Simulation summary

HSE06 hybrid DFT gives MoRuGe (F-43m) a calculated direct band gap of 0.82 eV.

HSE06 hybrid DFT predicts that CuGe₂O₅ (Pnma) has an average volume per atom of 15.1 Å³ per atom.

HSE06 hybrid DFT predicts that Gd₂Y₂O₄TeF₂ (I4/mmm) has a calculated direct band gap of 2.44 eV.

Boltzmann equation in r2SCAN+rVV10 gives Cu9Sc5Se12 (Cm) (temperature: 300) an orientation-averaged phonon thermal conductivity at 300 K from r²SCAN Boltzmann transport calculations of 0.98 W/(m K), a minimum principal component of κph(300 K) from the BTE at the r²SCAN level of 0.88 W/(m K), a ratio of maximum to minimum directional lattice thermal conductivity at 300 K from the Boltzmann transport equation with the r2SCAN functional of 1.19, a ⟨Γ/ω⟩ (phonon BTE, r2SCAN, 300 K) of 7.12 % and a coherence fraction κC/(κP + κC) at 300 K from r2SCAN BTE calculations of 33.17 %.

r2SCAN meta-GGA predicts that V2Mo6MnFe (R3m) has a formation energy per atom of 0.01 eV per atom.

GGA-PBEsol predicts that CuBe (Pm3̄m) has a formation energy per atom of -0.13 eV per atom.

r2SCAN+U gives SrV₄O₉ (P4/n) a crystal density of 3.89 g cm⁻³ and a decomposition energy ΔEd (compound minus competing phases) of 17 meV/atom.

r2SCAN meta-GGA predicts that LaYO2(O2) (Cm) has a lattice thermal conductivity κa at 300 K from r2SCAN BTE calculations of 9.18 W/(m K), a r2SCAN lattice thermal conductivity κL in the b direction at 300 K from the phonon Boltzmann equation of 9.16 W/(m K), a phonon thermal conductivity along the c axis at 300 K from r2SCAN Boltzmann transport calculations of 6.92 W/(m K), a phonon mean free path at 50% cumulative lattice thermal conductivity at 300 K (BTE, r2SCAN) of 33.1 nm, a r2SCAN-BTE orientationally averaged lattice thermal conductivity at 300 K in the isotopically pure limit of 8.47 W/(m K) and a relative weight of four-phonon processes in the scattering of heat-conducting phonons at 300 K (r2SCAN Boltzmann transport) of 4.8 %.

r2SCAN+U gives BaNi₂F₆ (P3̄1m) (remark: the magnetic order is undecided) a maximum local magnetic moment of 1.75 μB, a μ0M of 0.34 T and a lowest energy among non-FM spin configurations, referenced to FM of 0.0 meV per magnetic atom.

r2SCAN meta-GGA predicts that LaAg4Cd7 (I41/a) has a net spin moment of 0.00 μ_B/atom.

r2SCAN meta-GGA predicts that Cs₆Al₄O₈(O₂) (Imm2) has a shear modulus of elasticity of 10 GPa and a Young's modulus E of 27 GPa.

r2SCAN meta-GGA gives the MnFeNi₂B₄ (110) surface (Pmm2) a γ_surf of 2.12 J/m2.

r2SCAN+rVV10 predicts that Rb₃AsTe₃ (C2/c) has a formation energy per atom of -0.88 eV per atom.

r2SCAN+U gives Er2Mo2O7 (P1) an average volume per atom of 12.3 Å³ per atom.

r2SCAN0 gives Hf2ZrO6 (C2/m) a formation energy per atom of -3.77 eV per atom.

r2SCAN meta-GGA gives the Zr₃GeN₂ (101̄0) surface (P6₃/mmc) a γ_surf of 1.59 J/m2.

r2SCAN, with independent particles gives W₂OsN (P6₃/mmc) a k (film, λ = 365 nm) of 3.06 and a film n at 365 nm of 4.70.

r2SCAN meta-GGA predicts that Nb2CuZn5 (P4/mmm) has an α²F-weighted log-average phonon energy from r2SCAN of 15.3 meV and a twice the first moment of the Eliashberg function α²F(ω) in r2SCAN of 107 meV².

r2SCAN, intrinsic part, bands filled at 300 K predicts that LaBi₆Se₂ (P3̄m1) has an unconventional spin Hall conductivity (r²SCAN, spin polarisation along the spin flow) of 128 ħ/e S/cm and an intrinsic spin Hall conductivity calculated with r²SCAN of 230 ħ/e S/cm.

r2SCAN meta-GGA predicts that TlCuCdSiS₄ (P3₁) has a net spin moment of 0.00 μ_B/atom.

phonons at Γ and the response to a field (r2SCAN+rVV10) gives AuAlSnTe₄ (C2) a static relative permittivity supplied to AMSET of 11.1 and an effective PO phonon energy ħω_PO of 16 meV.

r2SCAN meta-GGA gives CaCo₂GeO₆ (C2/m) a shear modulus of elasticity of 76 GPa and a Young's modulus E of 190 GPa.

r2SCAN+DMFT at 600 K with a fixed double counting, paramagnetic, with an assumed rate for phonons predicts that ScMnCo4Al2 (R-3m) has an electrical resistivity at 600 K from dynamical mean-field theory of 216 uOhm cm and a DMFT thermopower in the paramagnetic state at 600 K of -16 uV/K.

optB86b-vdW predicts that Ta₅Se₈ (P3̄m1) has a formation energy per atom of -0.63 eV per atom.